DFT results

r²SCAN gives the (211) surface of Ta2N (space group P42/mnm) a WF of 3.72 eV.